r²SCAN gives ordered TaNiGe0.5Si0.5 in Pmc2_1, no. 26 a density of states N(E) averaged over approximately EF ± 0.4 eV of 0.536 states/eV per atom.
HSE06 predicts that a neutral missing silver atom (V_Ag) (site 1 of 2) in Ag2S3SeSnSr in P1, no. 1 (32-atom cell, μi = μi(pure element)) (remark: doubtful: it includes the strain energy of another functional's geometry) has a defect formation enthalpy ΔHf of 0.69 eV.
r2SCAN+SOC predicts that calcium incorporated on the yttrium sublattice (Ca_Y) (17-fold site) in Ag3Ga8Y3 in C2/m, no. 12 (1/6 substitution) (remark: doubtful: it includes the strain energy of another functional's geometry) has a substitution energy of 0.29 eV.
PBEsol predicts that a neutral titanium-on-mercury antisite (Ti_Hg) in CdHg2Ti in P4/mmm, no. 123 (supercell of 32 atoms) has a density of states N(E) averaged over approximately EF ± 0.4 eV of 0.881 states/eV per atom, a total magnetization of the cell of 0.000 μB, a largest local spin magnetic moment μ_spin of 0.000 μB and a spin polarization P close to the Fermi level of -1.87 %.
LDA gives a neutral yttrium-on-zinc antisite (Y_Zn) (site 4 of 4) in Sc3YZn8 in P3m1, no. 156 (supercell of 36 atoms) a density of states N(E) averaged over approximately EF ± 0.4 eV of 0.840 states/eV per atom.
MACE-MPA-0 (machine-learned potential) predicts that Ir substituting for Rh in Mn3Rh2Se8 in C2/m (1 in 4) (remark: not the ground state) has a substitution energy of 0.45 eV.
r²SCAN predicts that Bi2CdS4 in C2/m, no. 12 has a volume per atom of 25.1 Å^3/atom.
HSE06 predicts that the (100) surface of KBiO2 in C2/c (6.4 Å film) has a calculated band gap Eg of 3.39 eV.
HISS gives a freestanding sheet of ordered BiSbS1.5Se1.5 (remark: doubtful) an electron affinity (EA) of 4.24 eV.
PET-OMat-S (machine-learned potential) gives AlTaTi in P6_3/mmc, no. 194 a polycrystalline shear modulus in the Voigt-Reuss-Hill approximation of 72.34 GPa, an aggregate Young's modulus Y (VRH) of 185.2 GPa, a C11 of 245.3 GPa, a C12 of 111.0 GPa, a C13 of 63.19 GPa and a C33 of 296.1 GPa.
SevenNet-l3i5 (machine-learned potential) gives indium incorporated on the vanadium sublattice (In_V) in D022 Pt3V (1/9 substitution) a substitution energy of 0.38 eV.
PBEsol gives the (101) surface of SrRu2Ge2 in I4/mmm (11.9 Å film) a calculated band gap Eg of 0.00 eV.
PET-OMat-S (machine-learned potential) predicts that Pd substituting for Ni (site 2 of 2) in Ni6InSn in P-6m2 (1 in 18) has a substitution energy of -0.24 eV.
HSE06 gives cobalt incorporated on the platinum sublattice (Co_Pt) in CuPPtS2 in Cmc2_1, no. 36 (1/6 substitution) a calculated largest energy gap near the Fermi level of 0.668 eV and a calculated electronic gap between occupied and empty levels of 0.000 eV.
r2SCAN+rVV10 predicts that a neutral missing zirconium atom (V_Zr) in CoPt2Zr in P4/mmm, no. 123 (32-atom cell, μi = μi(pure element)) has a defect formation enthalpy ΔHf of 3.93 eV.
r²SCAN gives MgLu2TiO6 in R-3 a calculated band gap Eg of 3.77 eV.